Simulation summary

When cleavage through a sheet of Li on Ir sites in the (111) plane of Ir (space group Fm-3m) (3.91 Li per nm² or 1 per 4 primitive cells of the plane, neutral cell, cut between atomic planes 2.22 Å apart) is calculated with RPBE on rescaled r²SCAN geometries (remark: not checked against measurements), the ideal work of separation to form two relaxed surfaces is 4.16 J/m^2.

When (110) cleavage of CuPd (space group Pm$\bar{3}$m, #221) (cut between atomic planes 2.11 Å apart, with Cu and Pd outermost on both sides) is calculated with RPBE on rescaled r²SCAN geometries (remark: not checked against measurements), the relaxed W$_{sep}$ (1×1 cell, total for the two surfaces) is 2.36 J/m^2, the ideal work of separation W$_{sep}$ to create two unrelaxed surfaces is 2.37 J/m^2 and the peak cohesive stress in unrelaxed cleavage, approximated by the stress at r2SCAN's peak-stress opening is 18.7 GPa.

We ran PBEsol on rescaled r²SCAN geometries on (100) cleavage of HfSi$_2$ (space group Cmcm, #63) (C49 structure, axes c < a < b, a cut that shares one atomic plane's atoms between the two sides, with 1 Hf and 1 Si per cell outermost on one side and 1 Hf and 3 Si per cell on the other) (remark: not checked against measurements; may be of another magnetic state) and found that its relaxed W$_{sep}$ (1×1 cell, total for the two surfaces) is 4.24 J/m^2.

When (10$\bar{1}$0) cleavage of CdSe (space group P6$_3$mc, #186) (wurtzite structure, cut between atomic planes 2.50 Å apart, with Cd and Se outermost on both sides) is calculated with DFT-r2SCAN (remark: not checked against measurements), the relaxed W$_{sep}$ (1×1 cell, total for the two surfaces) is 0.656 J/m^2, the ideal work of separation W$_{sep}$ to create two unrelaxed surfaces is 1.176 J/m^2, the theoretical cohesive strength for rigid-block separation is 8.24 GPa, the crack opening at the maximum of the traction–separation curve is 0.51 angstrom and the ideal work of separation per severed bond (no relaxation) is 1.13 eV.

We ran RPBE on rescaled r²SCAN geometries on (111) cleavage of HfN (space group Fm$\bar{3}$m, #225) (cut between atomic planes 1.31 Å apart, with N outermost on one side and Hf on the other) (remark: not checked against measurements; may be of another magnetic state) and found that its relaxed W$_{sep}$ (1×1 cell, total for the two surfaces) is 4.46 J/m^2, its ideal work of separation W$_{sep}$ to create two unrelaxed surfaces is 7.95 J/m^2 and its peak cohesive stress in unrelaxed cleavage, approximated by the stress at r2SCAN's peak-stress opening is 48.9 GPa.

When cleavage along a (111) plane doped with Al at Cu sites in Cu (space group Fm$\bar{3}$m, #225) (18.09 Al per nm² or 1 per primitive cell of the plane, neutral cell, cut between atomic planes 2.06 Å apart) is calculated with DFT-r2SCAN (remark: not checked against measurements), the ideal work of separation to form two relaxed surfaces is 2.51 J/m^2.

We ran r²SCAN+rVV10 on r²SCAN geometries on cleavage on the (010) plane of TiSi2 (space group Cmcm) (C49 structure, axes a < c < b, cut between atomic planes 1.57 Å apart, with Si outermost on both sides) (remark: not checked against measurements) and found that its relaxed W$_{sep}$ (1×1 cell, total for the two surfaces) is 4.07 J/m^2, its ideal work of separation W$_{sep}$ to create two unrelaxed surfaces is 4.16 J/m^2 and its peak cohesive stress in unrelaxed cleavage, approximated by the stress at r2SCAN's peak-stress opening is 29.7 GPa.

When cleavage along a (0001) plane doped with Os at Ru sites in Ru (space group P6$_3$/mmc, #194) (3.95 Os per nm² or 1 per 4 primitive cells of the plane, neutral cell, cut between atomic planes 2.13 Å apart) is calculated with PBEsol on rescaled r²SCAN geometries (remark: not checked against measurements), the ideal work of separation to form two relaxed surfaces is 6.20 J/m^2.

We ran PBEsol on rescaled r²SCAN geometries on cleavage along a (111) plane doped with Hf at Rh sites in Rh (space group Fm$\bar{3}$m, #225) (4.0 Hf per nm² or 1 per 4 primitive cells of the plane, neutral cell, cut between atomic planes 2.19 Å apart) (remark: not checked against measurements; may be of another magnetic state) and found that its ideal work of separation to form two relaxed surfaces is 4.87 J/m^2.

We ran r²SCAN+rVV10 on r²SCAN geometries on (111) cleavage of TaN (space group Fm$\bar{3}$m, #225) (cut between atomic planes 1.27 Å apart, with Ta outermost on one side and N on the other) (remark: not checked against measurements; in r2SCAN the structure is unstable, or nearly so, even before it's strained; may depend on the slab's thickness; the slab may have begun to change phase, so it may depend on the thickness; the clean faces are a reconstruction, which may need heat to form; the slab has begun to turn into another phase) and found that its relaxed W$_{sep}$ (1×1 cell, total for the two surfaces) is 3.54 J/m^2.

We ran DFT-r2SCAN on (101) cleavage of ZrAl$_3$ (space group I4/mmm, #139) (D023 structure, with a stepped cut in a cell of 8.00 × 9.06 Å at 77°) (remark: not checked against measurements) and found that its relaxed cleavage energy (sum over both faces, most stable structure found in r2SCAN) is 3.60 J/m^2.

We ran RPBE on rescaled r²SCAN geometries on (0001) cleavage of PtCoO$_2$ (space group R$\bar{3}$m, #166) (delafossite structure, cut between atomic planes 2.00 Å apart, with O outermost on one side and Pt on the other) (remark: not checked against measurements) and found that its relaxed W$_{sep}$ (1×1 cell, total for the two surfaces) is 3.03 J/m^2, its ideal work of separation W$_{sep}$ to create two unrelaxed surfaces is 3.28 J/m^2 and its peak cohesive stress in unrelaxed cleavage, approximated by the stress at r2SCAN's peak-stress opening is 33.0 GPa.

We ran r²SCAN+rVV10 on (0001) cleavage of WS$_2$ (space group P6$_3$/mmc, #194) (2H polytype, cut between atomic planes 3.12 Å apart, with S outermost on both sides) (remark: not checked against measurements) and found that its relaxed W$_{sep}$ (1×1 cell, total for the two surfaces) is 0.397 J/m^2, its ideal work of separation W$_{sep}$ to create two unrelaxed surfaces is 0.397 J/m^2, its theoretical cohesive strength for rigid-block separation is 1.85 GPa and its crack opening at the maximum of the traction–separation curve is 0.6 angstrom.

We ran DFT-PBEsol on cleavage along a (0001) plane doped with Ir at Co sites in Co (space group P6$_3$/mmc, #194) (4.78 Ir per nm² or 1 per 4 primitive cells of the plane, neutral cell, cut between atomic planes 1.98 Å apart) (remark: not checked against measurements) and found that its ideal work of separation to form two relaxed surfaces is 4.89 J/m^2.

When cleavage on the (101) plane of TiO2 (space group P42/mnm) (rutile-type structure, cut between atomic planes 0.97 Å apart, with O outermost on both sides, reconstructed in a cell of 5.46 × 9.19 Å) is calculated with DFT-r2SCAN (remark: not checked against measurements; may depend on the slab's thickness), the relaxed cleavage energy (sum over both faces, most stable structure found in r2SCAN) is 1.612 J/m^2.

When (110) cleavage of VC (space group Fm$\bar{3}$m, #225) (cut between atomic planes 1.47 Å apart, with V and C outermost on both sides) is calculated with RPBE on rescaled r²SCAN geometries (remark: not checked against measurements; the slab has begun to turn into another phase), the relaxed W$_{sep}$ (1×1 cell, total for the two surfaces) is 5.45 J/m^2 and the ideal work of separation W$_{sep}$ to create two unrelaxed surfaces is 6.55 J/m^2.

When cleavage on the (01-12) plane of Y (space group P63/mmc) (cut between atomic planes 1.42 Å apart) is calculated with r²SCAN+rVV10 on r²SCAN geometries (remark: not checked against measurements), the relaxed W$_{sep}$ (1×1 cell, total for the two surfaces) is 2.39 J/m^2, the ideal work of separation W$_{sep}$ to create two unrelaxed surfaces is 2.51 J/m^2 and the peak cohesive stress in unrelaxed cleavage, approximated by the stress at r2SCAN's peak-stress opening is 9.32 GPa.

We ran PBEsol on rescaled r²SCAN geometries on cleavage on the (111) plane of ZrN (space group Fm-3m) (cut between atomic planes 1.32 Å apart, with N outermost on one side and Zr on the other) (remark: not checked against measurements; may be of another magnetic state) and found that its relaxed W$_{sep}$ (1×1 cell, total for the two surfaces) is 6.50 J/m^2, its ideal work of separation W$_{sep}$ to create two unrelaxed surfaces is 9.72 J/m^2 and its peak cohesive stress in unrelaxed cleavage, approximated by the stress at r2SCAN's peak-stress opening is 56.6 GPa.

We ran RPBE on rescaled r²SCAN geometries on (101) cleavage of Ti$_2$N (space group P4$_2$/mnm, #136) (anti-rutile-type structure, cut between atomic planes 1.05 Å apart, with Ti outermost on both sides) (remark: not checked against measurements) and found that its relaxed W$_{sep}$ (1×1 cell, total for the two surfaces) is 4.44 J/m^2, its ideal work of separation W$_{sep}$ to create two unrelaxed surfaces is 4.85 J/m^2 and its peak cohesive stress in unrelaxed cleavage, approximated by the stress at r2SCAN's peak-stress opening is 33.2 GPa.

We ran HSE06 on r²SCAN geometries on (100) cleavage of BaF$_2$ (space group Fm$\bar{3}$m, #225) (fluorite-type structure, with a stepped cut in a cell of 4.38 × 8.76 Å) (remark: not checked against measurements) and found that its relaxed cleavage energy (sum over both faces, most stable structure found in r2SCAN) is 1.162 J/m^2.

When (111) cleavage of BeTe (space group F$\bar{4}$3m, #216) (with a stepped cut in a cell of 8.01 × 8.01 Å at 60°) is calculated with PBEsol on rescaled r²SCAN geometries (remark: not checked against measurements; may depend on the slab's thickness), the relaxed cleavage energy (sum over both faces, most stable structure found in r2SCAN) is 1.343 J/m^2.

When (0001) cleavage of AuSn (space group P6$_3$/mmc, #194) (NiAs-type structure, cut between atomic planes 1.40 Å apart, with Sn outermost on one side and Au on the other) is calculated with RPBE on rescaled r²SCAN geometries (remark: not checked against measurements; the clean faces are a reconstruction, which may need heat to form), the relaxed W$_{sep}$ (1×1 cell, total for the two surfaces) is 0.868 J/m^2.

When cleavage on the (110) plane of TiAl (space group P4/mmm) (L10 structure, cut between atomic planes 1.41 Å apart, with Al outermost on one side and Ti on the other) is calculated with PBEsol on rescaled r²SCAN geometries (remark: not checked against measurements; may be of another magnetic state), the relaxed W$_{sep}$ (1×1 cell, total for the two surfaces) is 4.40 J/m^2, the ideal work of separation W$_{sep}$ to create two unrelaxed surfaces is 4.49 J/m^2 and the peak cohesive stress in unrelaxed cleavage, approximated by the stress at r2SCAN's peak-stress opening is 23.3 GPa.

When (100) cleavage of CuAu (space group P4/mmm, #123) (L10 structure, cut between atomic planes 2.01 Å apart, with Cu and Au outermost on both sides) is calculated with RPBE on rescaled r²SCAN geometries (remark: not checked against measurements), the relaxed W$_{sep}$ (1×1 cell, total for the two surfaces) is 1.737 J/m^2, the ideal work of separation W$_{sep}$ to create two unrelaxed surfaces is 1.768 J/m^2 and the peak cohesive stress in unrelaxed cleavage, approximated by the stress at r2SCAN's peak-stress opening is 14.4 GPa.